Calculated properties

reconstructed amorphous SiO2 with F, one impact of a neutral 5 eV O atom, 0° off-normal, 0 K slab, initial line of flight 0.56 Å from F (z = 1.4 Å) and 0.92 Å from Si (z = 2.3 Å), depth z positive into the slab from the outermost host atom by r2SCAN molecular dynamics (remark: the total energy wasn't well conserved; one trajectory, not a mean; a learned potential made the glass) -> net potential-energy increase ΔEp after 1.2 fs -0.03 eV, net potential-energy increase ΔEp after 9.3 fs 0.05 eV, net potential-energy increase ΔEp after 17.8 fs 1.52 eV, net potential-energy increase ΔEp after 32.7 fs 1.88 eV, net potential-energy increase ΔEp after 47.7 fs 2.25 eV, net potential-energy increase ΔEp after 64 fs 2.35 eV
monoclinic hafnium oxide in P21/c, #14, Lu–F complex (Lu(Hf)–F(O)), charge -1, spin 1/2, on the O site with 3 Hf at a mean 2.08 Å, about C1 symmetry, nucleus: O with 4 Hf at 2.12 to 2.29 Å, 2.13 Å from the atom with the most spin by r2SCAN on HSE06 geometries (remark: in a test radical the isotropic part was over 25% off the all-electron value) -> isotropic part of the ¹⁷O hyperfine tensor -9.61 MHz, ¹⁷O dipolar hyperfine coupling T (A∥ = a_iso + 2T) -6.96 MHz